crystal & symmetry & case & theory & remark & ²⁹Si Fermi contact term [MHz] & A$_{dip}$(²⁹Si) (A∥ = A$_{iso}$ + 2A_dip) [MHz] \\
\hline
4H-silicon carbide & #186 & $\mathrm{B_{C}}$–$\mathrm{S_{C}}$ center, 4H polytype, charge 0, spin 1/2, on the hexagonal site of C and the quasi-cubic site of C, about C1 symmetry, nucleus: Si with 4 C at 1.88 to 1.90 Å, 2.73 Å from the atom with the most spin & hybrid DFT (HSE06) & probably depends on the cell's size; the isotropic part lacks core polarization & 5.02 & -2.31 \\
diamond cubic silicon & #227 & $\mathrm{Au_{Si}}$–$\mathrm{Li_{i}}$ center, charge -1, spin 1/2, about C1 symmetry, nucleus: Si with 3 Si at 2.34 to 2.37 Å, 1 Au at 2.44 Å and 1 Li at 2.71 Å, with the most spin & DD-PBE0 on HSE06 geometries & the isotropic part lacks core polarization & -153 & -27.2 \\
alpha-quartz silica & #154 & $\mathrm{P_{Si}}$–$\mathrm{S_{O}}$ center, charge 0, spin 1/2, about C1 symmetry, nucleus: Si with 4 O at 1.61 to 1.63 Å, 3.09 Å from the atom with the most spin & PBEsol on HSE06 geometries & this charge is never the stable one; the isotropic part lacks core polarization & -21.9 & -1.09 \\
β-silicon nitride & #176 & $\mathrm{Se_{N}}$ defect, charge -2, spin 1/2, on the N site with 3 Si at a mean 1.74 Å, about C1 symmetry, nucleus: Si with 3 N at 1.78 to 1.81 Å and 1 Se at 2.33 Å, with the most spin & hybrid DFT (HSE06) & this charge is never the stable one; the isotropic part lacks core polarization & -445 & -33.8 \\